SiH3F(ads) → SiH3(ads) + F(ads) on Si-terminated C54-phase TiSi2(111) by rev-vdW-DF2 (remark: this method missed its lab check; the saddle has no imaginary mode on a rigid slab) → activation barrier from the adsorbed reactant 0.52 eV, energy of the transition state relative to the gas-phase reactant 0.07 eV
the gas-phase dissociative electron attachment e⁻ + AsH2(OiPr) → AsH2 + OiPr⁻ by r2SCAN-D4//ωB97X-D3(BJ) (remark: not checked against measurements) → thermochemical threshold energy at 0 K 0.97 eV
ferroelectric LiNbO3 [R3c, no. 161], Cl_O center by r2SCAN with HSE06 band edges + a polaron self-interaction correction (remark: this method missed its lab check on levels) → zero phonon line (hole capture at charge 0) 4.32 eV, relaxation energy (hole capture at charge 0) 0.82 eV, mean phonon energy (hole capture at charge 0) 81 meV, lower bound on the Huang Rhys factor (hole capture at charge 0) 10.0, classical barrier to nonradiative capture (hole capture at charge 0) 3.75 eV, emission width at 300 K (hole capture at charge 0) 0.63 eV
Al(N(CH3)2)2 adsorbed on Al/Ir-terminated IrAl(110) by optB88-vdW//rev-vdW-DF2 (remark: the same calculation in rev-vdW-DF2 missed its lab check) → formation energy (against Al(s), CH4(g), NH3(g) and H2(g)) 0.15 eV
interstitial hydrogen in amorphous InGaZnO4 quenched at 270 K/ps, number of atoms: 168, sample index: 2 by HISS (remark: a learned potential made the glass; not checked against measurements) → transition level below conduction band (+1/-1, between each charge's most stable site, counting only the hydride at -1) -0.48 eV, transition level below conduction band (+1/-1, between each charge's most stable site) -0.17 eV
polar orthorhombic HfO2 (space group 29) with cation-site Eu at 12.5% and compensating O vacancies on 3.12% of the O sublattice, no applied stress, one SQS realization with cell contents Hf28Eu4O62 by LDA (remark: not checked against measurements) → Hill bulk modulus 219 GPa, Hill shear modulus 92 GPa
extra H atom at an interstitial site near the amorphous HfO2/amorphous InGa3Zn2O8 interface, 3.8 Å from interface 2 in a-HfO2, bonded to 1 O for q = +1 and to 3 Hf for q = -1 by HISS (remark: one site in one model; a metastable level in HSE06; includes a wider rearrangement of the stack; the same calculation in HSE06 missed its lab check) → transition level above valence band of amorphous InGa3Zn2O8 (0/-1) 2.40 eV
adsorbed layer of SiH on Si-terminated Mo5Si3(110), cell cross-section 1.01 nm^2 by rev-vdW-DF2 → work function (9.9 per nm²) 4.23 eV, mean Bader charge per adsorbate (9.9 per nm²) 0.00 e, work function (10.9 per nm²) 4.39 eV, mean Bader charge per adsorbate (10.9 per nm²) 0.00 e, work function (11.9 per nm²) 4.54 eV, mean Bader charge per adsorbate (11.9 per nm²) 0.01 e
clean Si(001)-2×1, reaction AsH2C(CH3)3(g) → AsHC(CH3)3* + H* (dissociative adsorption) at neighbouring atoms of two dimers in one row (bare Ge and bare Ge), 2.36 nm² cell by RPBE//r2SCAN+rVV10 (remark: not checked against measurements) → adsorption energy before reaction (negative if bound) -0.47 eV
alpha-Al2O3, nearest-neighbor N_O–F_O pair, lowest formation energy configuration for each q by r2SCAN (remark: not checked against measurements) → relaxation volume (charge 0) 3.9 Å³, slope of the formation energy with tensile biaxial strain in the (001) plane (charge 0) -97 meV/%, slope of the formation energy with tensile strain under uniaxial stress along [100] (charge 0, minimum over orientations) -59 meV/%, slope of the formation energy with tensile strain under uniaxial stress along [100] (charge 0, maximum over orientations) -7 meV/%
a-In-Zn-O (cation ratio In:Zn = 1:3), Zn atom (bonded to 5 O; 3.91 Å from the defect) at interstitial H (charge +1; as a hydroxyl; nearest metals Zn at 2.1 Å, Zn at 2.4 Å, In at 2.6 Å, In at 2.7 Å and Zn at 2.7 Å) by r2SCAN (remark: not checked against measurements; a learned potential made the glass; includes a lasting rearrangement of the glass; without the cell's charged background, about 0.2 eV higher per unit of positive charge; with the core hole its sign may differ) → initial-state Zn 1s binding-energy shift (relative to its element's mean in the defect-free film) -0.22 eV, initial-state Zn 1s binding-energy shift (relative to the same atom without the defect) 0.20 eV
δ-phase ZnCl2(100), reaction Zn(HCOO)* + Cl* → Zn vacancy + ZnCl(HCOO)(g) at a top Zn atom (originally bonded to 4 Cl), 1.82 nm^2 surface supercell by HSE06-D3(BJ)//r2SCAN+rVV10 (remark: not checked against measurements) → desorption energy of the etch product 2.86 eV
monoclinic ZrO2 [P2_1/c, no. 14], Fe_Zr center, charge -1, spin 5/2, about C1 symmetry, nucleus: O with 2 Zr at 2.03 to 2.04 Å and 1 Fe at 2.05 Å, 2.05 Å from the atom with the most spin by HSE06 → principal ¹⁷O hyperfine value (smallest in size) -7.11 MHz, principal ¹⁷O hyperfine value (middle in size) -8.39 MHz, principal ¹⁷O hyperfine value (largest in size) -18.4 MHz, core-polarization part of the isotropic ¹⁷O hyperfine coupling 3.29 MHz
β-Ga2O3(010), hydroxylated, terminal OH 5.8 nm⁻², bridging OH 5.8 nm⁻², reaction O-H* + GaMe3 → O-GaMe2* + CH4 (first ligand exchange), periodic surface cell, 1.37 nm² by transition-state theory on RPBE//r2SCAN+rVV10 (remark: r2SCAN+rVV10 missed its lab check on barriers) → log10 of the rate of crossing the barrier in s⁻¹ (from the gas at 1 Torr, per free site, 100 °C) -13.6, log10 of the rate of crossing the barrier in s⁻¹ (from the gas at 1 Torr, per free site, 200 °C) -10.8, log10 of the rate of crossing the barrier in s⁻¹ (from the gas at 1 Torr, per free site, 300 °C) -9.0, log10 of the rate of crossing the barrier in s⁻¹ (from the gas at 1 Torr, per free site, 400 °C) -7.7
Y-doped tetragonal (P42/nmc) Hf0.5Zr0.5O2 with Y on 12.5% of cation sites and compensating vacancies on 3.12% of O sites, no applied stress, one SQS realization with cell contents Hf14Zr14Y4O62 by r2SCAN+rVV10 → density 7.913 g/cm³, effective polar phonon frequency 241 cm-1
α-cristobalite SiO2(101) with 4.9 single silanols per nm², Hf atom (bonded to 4 Cl, and to 2 O of the surface) of intact adsorbed HfCl4, coverage 0.61 per nm² by HSE06 ΔSCF on r2SCAN+rVV10 geometries (remark: not checked against measurements; less sure for a transition metal in a compound) → core-level Hf 4f7/2 binding-energy shift (relative to Hf bonded to 4 Cl in gaseous HfCl4) -0.78 eV
gas-phase EI fragmentation pathway WClBr3 + e⁻ → WBr3 + Cl⁺ + 2e⁻ by ωB97M-V//ωB97X-D3(BJ) (remark: not checked against measurements) → thermochemical threshold energy at 0 K 16.83 eV
CCO* dissociation to C2* + O* at the (111) surface of iridium by r2SCAN+rVV10//rev-vdW-DF2 (remark: not checked against measurements) → reaction energy (each species adsorbed separately) 1.26 eV
N at the hcp Ru Σ13 (31-40)[0001] symmetric tilt boundary, energetically preferred interstitial position, 0.83 nm² of boundary area per solute atom by r2SCAN (remark: this method missed its lab check) → segregation energy from an interstitial site in bulk Ru (negative if bound) -1.52 eV
isolated AlN(10-10) slab of 6 cation planes built from the P6_3mc wurtzite phase, zero adsorbate coverage by r2SCAN+rVV10 (remark: not checked against measurements) → surface energy (mean of both faces) 2.6 J/m², energy relative to the bulk wurtzite (P63mc) phase 423.8 meV per cation, magnitude of the difference between its faces' vacuum levels 0.00 eV
chlorinated m-HfO2(-111), terminal Cl 2.3 nm⁻², bridging Cl 6.9 nm⁻², etch step *HfCl2 + HCl(g) → *HfCl2-Cl + H (on 1 O) (HCl splitting its H-Cl bond), at a site where one Hf atom starts bonded to O at 1.98, O at 2.03, O at 2.06, O at 2.17, O at 2.31, Cl at 2.42, Cl at 2.73 Å, 1.31 nm² cell by RPBE//r2SCAN+rVV10 (remark: not checked against measurements; includes the strain of a crowded layer) → activation barrier (from the adsorbed state) 2.97 eV, transition-state energy (relative to the separated reactants) 3.01 eV, reverse barrier 0.12 eV, overall barrier (largest rise from any state to a later one) 3.01 eV
clean (100) surface of TiN, reaction Mo(PhEt)2 → Mo(PhEt)* + PhEt* (Mo(PhEt)2 = bis(ethylbenzene)molybdenum) at a full inhibitor layer of acetic acid (bound by AcOH → C2H3O2* + ½ H2; 5.6 per nm²), cell footprint 1.78 nm², gas pressure set to 10 Pa by transition-state theory on rev-vdW-DF2//r2SCAN+rVV10 (remark: not checked against measurements; from a constrained structure, not a true saddle; its electronic state is in doubt; with estimated vibrations) → log10 of the rate constant of the reaction from the adsorbed state in s⁻¹ (250 °C) -55.1
initially bare bixbyite Y2O3(111) surface after replacement of 0.5 O/nm² with Cl (2 Cl per O replaced), reaction O(surface) + 2 HCl(g) → 2 Cl(surface) + H2O(g), 1.94 nm^2 surface supercell by rev-vdW-DF2//r2SCAN+rVV10 (remark: not checked against measurements) → mean reaction energy (from zero up to this coverage) -3.55 eV
CoSi2(111) surface reaction SiH3N(CH3)2* → SiH2N(CH3)2* + H* (Si-terminated slab, 16.1 at./nm² of preadsorbed Si), cell cross-section 1.12 nm^2 by RPBE//rev-vdW-DF2 (remark: the clean surface was searched harder than the layer; the clean surface's value is doubtful; it binds differently on the clean surface) → energy of the transition state less that on the clean surface, both relative to the gas 0.28 eV
MoO2(HBr)(NH2)* → MoO2(NH2)* + HBr* on the Mo/N-terminated β-Mo2N(001) surface by RPBE//rev-vdW-DF2 (remark: this method puts whole depositions too far uphill) → reaction energy (each species adsorbed separately) -0.06 eV
HfAl [Cmcm, no. 63], v_Hf center by r2SCAN (remark: this method missed its lab check on diffusion in compounds; a lower path may exist; uses lower magnetic states in which it wasn't relaxed) → migration barrier (along b) 2.25 eV, activation energy of diffusion, formation plus migration (along b, stoichiometric crystal at 300 °C) 5.28 eV
a-In-Zn-O (cation ratio In:Zn = 1:2), Zn atom (neighbours O at 1.93, 1.94, 2.07 and 2.08 Å; H at 1.79 Å; nearest metal Zn at 2.99 Å; 1.79 Å from the defect) at interstitial H (charge 0; as H on metal; nearest metals Zn at 1.8 Å, Zn at 2.0 Å, In at 2.2 Å, Zn at 3.1 Å and Zn at 3.1 Å) by LAK on r2SCAN geometries (remark: a learned potential made the glass; the structure isn't a minimum in HSE06; the isotropic part lacks core polarization; this form is never the stable one in HSE06) → isotropic ⁶⁷Zn hyperfine coupling -51.5 MHz, principal ⁶⁷Zn hyperfine value (smallest in size) -42.2 MHz, principal ⁶⁷Zn hyperfine value (middle in size) -43.4 MHz, principal ⁶⁷Zn hyperfine value (largest in size) -69.0 MHz
manganese at the coincidence-lattice interface of iridium (111) with the oxygen-terminated (0001) face of α-quartz SiO2, one solute atom per 0.83 nm², with SiO2 strained -0.4% and -0.4% to fit a 13:4 surface-cell match at 13.9° rotation by r2SCAN (remark: not checked against measurements; an idealized interface, with no sites tried inside the SiO2; the partner has distorted; a lower, rearranged form isn't counted) → segregation energy from a substitutional site in bulk Ir (negative if bound) (most stable site) -1.60 eV
amorphous multicomponent oxide with In, Ga and Zn cations in a mole ratio of 2:1:2, O atom (neighbours Ga at 1.90 Å (which has 3 O), In at 2.19 Å (6 O), In at 2.20 Å (6 O), Zn at 2.42 Å (6 O); 3.03 Å from the defect) at an O vacancy (charge +1; the missing O was bonded to 3 In and 1 Ga; nearest metals Ga at 1.8 Å, In at 2.4 Å, In at 2.4 Å, In at 2.5 Å and Ga at 3.6 Å) by r2SCAN (remark: a learned potential made the glass; this form is never the stable one in HSE06) → net s spin on the atom (in its PAW sphere) 0.004 electrons, net p spin on the atom (in its PAW sphere) 0.048 electrons
Pu2C3-type La2C3, cell and coordinates from the r²SCAN meta-GGA by HSE06 + Boltzmann transport with a constant mean free path (remark: the same calculation in r2SCAN missed its lab check) → ordinary weak-field Hall coefficient at 295 K (negative if electron-like) 3.57 ×10⁻¹⁰ m³/C
gas-phase reaction Ru(dmbd)(CO)2 + cyclo[NHSiH2NHSiH2] → RuH(cyclo[NSiH2NHSiH2])(dmbd)(CO)2, second reactant: a molecular model of a silazane ring of two Si; surface modeled: silicon nitride; dmbd: 2,3-dimethylbutadiene by ωB97M-V//ωB97X-D3(BJ) (remark: not checked against measurements; the pair has a much lower bound form, so the molecule may stay on the site instead; a structure keeps a stray imaginary mode) → reaction enthalpy at 298 K -4.3 kJ/mol, Gibbs energy of reaction at 100 °C and 1 bar 64.8 kJ/mol, Gibbs energy of reaction at 200 °C and 1 bar 83.6 kJ/mol, Gibbs energy of reaction at 300 °C and 1 bar 102.2 kJ/mol, Gibbs energy of reaction at 400 °C and 1 bar 120.7 kJ/mol
Si adatom on bare GaN(10-10) by r2SCAN+rVV10 (remark: this method missed its lab check on barriers; the adatom is metastable, as it's lower once it enters or rearranges the surface) → hopping diffusion barrier in the easiest direction 0.467 eV